DFT results

PBE gives Sn substituting for In in H2InCrO4 (Pm) (1 in 4) (remark: doubtful: the moment doesn't fit the electron count, so bands are partly filled on this k-mesh) a calculated widest DOS gap near the Fermi level E_F of 0.532 eV and a calculated energy gap between occupied and unoccupied states of 0.000 eV.